{"compound": "clean Ru(0001)", "system": "reaction Ru(tmm)(CO)3 → Ru(tmm)(CO)2* + CO* (Ru(tmm)(CO)3 = tricarbonyl(trimethylenemethane)ruthenium) at a full inhibitor layer of thiophene (bound by thiophene → C4H4S*; 2.5 per nm²), less one molecule per cell,, 1.57 nm² periodic slab, gas held at 10 Pa", "method": "transition-state theory on rev-vdW-DF2//r2SCAN+rVV10", "remark": "not checked against measurements; from a constrained structure, not a true saddle; the inhibitors move aside, over an unknown barrier; the top may be a constrained point on the way into the layer; with estimated vibrations", "log10 of the net turnover frequency in s⁻¹ at 150 °C, neglecting competing reactions": -0.3, "log10 of the net turnover frequency in s⁻¹ at 250 °C, neglecting competing reactions": -0.4, "log10 of the net turnover frequency in s⁻¹ at 350 °C, neglecting competing reactions": -0.4}
{"compound": "SiOCH, modeled as methylated amorphous SiO₂ with 2.8 Si-CH₃ and 1.4 OH per nm²", "system": "reaction OH* + CF3C2H4SH → C3H4F3S* + H2O, 1.45 nm² periodic slab, gas held at 10 Pa", "method": "transition-state theory on HSE06-D3(BJ)//r2SCAN+rVV10", "remark": "r2SCAN+rVV10 missed its lab check on sticking probabilities; one patch of a glass that a learned potential made; the slab may have a lower form", "log10 of the net turnover frequency in s⁻¹ at 150 °C, neglecting competing reactions": -13.2, "log10 of the net turnover frequency in s⁻¹ at 250 °C, neglecting competing reactions": -10.9, "log10 of the net turnover frequency in s⁻¹ at 350 °C, neglecting competing reactions": -9.4, "log10 of the net turnover frequency in s⁻¹ at 450 °C, neglecting competing reactions": -8.3}
{"compound": "TiN (100), bare", "system": "reaction Ru(EtCp)2 → C14H17Ru* + H* (by C-H scission, with the H going to the surface's N; Ru(EtCp)2 = bis(ethylcyclopentadienyl)ruthenium), 1.16 nm² periodic slab, gas held at 10 Pa", "method": "transition-state theory on rev-vdW-DF2//r2SCAN+rVV10", "remark": "this method missed its lab check on sticking probabilities; crowded by its periodic images; its electronic state is in doubt; the product can fall back, so it assumes a further step that takes 1 s; with estimated vibrations", "log10 of the net turnover frequency in s⁻¹ at 150 °C, neglecting competing reactions": -13.3, "log10 of the net turnover frequency in s⁻¹ at 250 °C, neglecting competing reactions": -13.5, "log10 of the net turnover frequency in s⁻¹ at 350 °C, neglecting competing reactions": -13.6, "log10 of the net turnover frequency in s⁻¹ at 450 °C, neglecting competing reactions": -13.7}
{"compound": "clean Cu(111)", "system": "reaction [C4H9S]* + HfI4 → I* + [C4H9S]HfI3 at a full inhibitor layer of butanethiol (bound by BuSH → C4H9S* + ½ H2; 6.1 per nm²), less one molecule per cell,, 1.48 nm² periodic slab, gas held at 10 Pa", "method": "transition-state theory on rev-vdW-DF2//r2SCAN+rVV10", "remark": "not checked against measurements; from a constrained structure, not a true saddle; the separated products may be too high; with estimated vibrations", "log10 of the net turnover frequency in s⁻¹ at 150 °C, neglecting competing reactions": -14.8, "log10 of the net turnover frequency in s⁻¹ at 250 °C, neglecting competing reactions": -12.1, "log10 of the net turnover frequency in s⁻¹ at 350 °C, neglecting competing reactions": -10.2}
{"compound": "amorphous HfO₂ film surface with an areal OH density of 6.7/nm²", "system": "reaction O-H* + Hf(NMe2)4 → O-Hf(NMe2)3* + HNMe2 (Hf(NMe2)4 = tetrakis(dimethylamido)hafnium) at a full inhibitor layer of butylphosphonic acid (bound by BuPO3H2 + OH* → PC4H10O3* + H2O; 3.3 per nm²), 1.19 nm² periodic slab, gas held at 10 Pa", "method": "transition-state theory on rev-vdW-DF2//r2SCAN+rVV10", "remark": "not checked against measurements; from a constrained structure, not a true saddle; one patch of a glass that a learned potential made; with estimated vibrations", "log10 of the net turnover frequency in s⁻¹ at 150 °C, neglecting competing reactions": -29.4, "log10 of the net turnover frequency in s⁻¹ at 250 °C, neglecting competing reactions": -25.2, "log10 of the net turnover frequency in s⁻¹ at 350 °C, neglecting competing reactions": -22.3}
{"compound": "non-crystalline Si₃N₄ with 4.3 surface NH₂ and 4.3 surface NH per square nanometer", "system": "reaction N-[C2H6ClSi]* + Ru(EtCp)2 → N-Ru(EtCp)* + [C2H6ClSi]EtCp (Ru(EtCp)2 = bis(ethylcyclopentadienyl)ruthenium) at a full inhibitor layer of dichlorodimethylsilane (bound by SiMe2Cl2 + H* → SiC2H6Cl* + HCl; 2.6 per nm²), less one molecule per cell,, 1.16 nm² periodic slab, gas held at 10 Pa", "method": "transition-state theory on ωB97M-V//r2SCAN+rVV10", "remark": "not checked against measurements; from a constrained structure, not a true saddle; its edge-sharing tetrahedra may be unusually reactive; one patch of a glass that a learned potential made; the final products' energy is unknown; the slab has a lower form; with estimated vibrations", "log10 of the net turnover frequency in s⁻¹ at 150 °C, neglecting competing reactions": -63.3, "log10 of the net turnover frequency in s⁻¹ at 250 °C, neglecting competing reactions": -51.4, "log10 of the net turnover frequency in s⁻¹ at 350 °C, neglecting competing reactions": -43.4}
{"compound": "amorphous Al2O3 with 7.2 OH per nm²", "system": "reaction SiMe3Cl → SiMe3* + Cl* (SiMe3Cl = chlorotrimethylsilane), 1.11 nm² cell, gas at 10 Pa", "method": "transition-state theory on optB88-vdW//r2SCAN+rVV10", "remark": "r2SCAN+rVV10 missed its lab check on sticking probabilities; one patch of a glass that a learned potential made; the product can fall back, so it assumes a further step that takes 1 s; the slab has a lower form; with estimated vibrations", "log10 of the net turnover frequency in s⁻¹ at 150 °C, neglecting competing reactions": -9.4, "log10 of the net turnover frequency in s⁻¹ at 250 °C, neglecting competing reactions": -10.4, "log10 of the net turnover frequency in s⁻¹ at 350 °C, neglecting competing reactions": -11.1, "log10 of the net turnover frequency in s⁻¹ at 450 °C, neglecting competing reactions": -11.5}
{"compound": "clean Mo(110)", "system": "reaction HfCl4 → HfCl3* + Cl* at a full inhibitor layer of ethanol (bound by EtOH → C2H5O* + ½ H2; 5.9 per nm²), less one molecule per cell,, 1.54 nm² periodic slab, gas held at 10 Pa", "method": "transition-state theory on optB88-vdW//r2SCAN+rVV10", "remark": "not checked against measurements; from a constrained structure, not a true saddle; its electronic state is in doubt; the inhibitors move aside, over an unknown barrier; the product can fall back, so it assumes a further step that takes 1 s; the reference layer relaxed to a lower form; the top may be a constrained point on the way into the layer; with estimated vibrations", "log10 of the net turnover frequency in s⁻¹ at 150 °C, neglecting competing reactions": -9.1, "log10 of the net turnover frequency in s⁻¹ at 250 °C, neglecting competing reactions": -9.9, "log10 of the net turnover frequency in s⁻¹ at 350 °C, neglecting competing reactions": -10.4}